Simulation summary

[transition-state theory on HSE06-D3(BJ)//r²SCAN+rVV10 (no better than guessing on published processes)] Cu2O(100) at a bridging OH coverage of 5.6 nm⁻² (a proxy for the native oxide on Cu) versus amorphous SiO2 at a surface OH coverage of 4.1 nm⁻², initial uptake of tricarbonyl(trimethylenemethane)ruthenium after the inhibitor acetic acid (100 Pa; a full layer wherever it stays), p_precursor = 10 Pa (remark: r2SCAN+rVV10 missed its lab check on sticking probabilities; first steps on ideal surfaces, not a film's selectivity; one patch of a glass that a learned potential made; the reference surface relaxed to a lower form; the slab has a lower form; this approach missed its lab check on selectivity; uptake on SiO2 may be too high; uptake on oxidised Cu is rough): log10 of the uptake rate on oxidised Cu over that on SiO2 (150 °C) = -0.4, log10 of the uptake rate on oxidised Cu over that on SiO2 (250 °C) = -0.3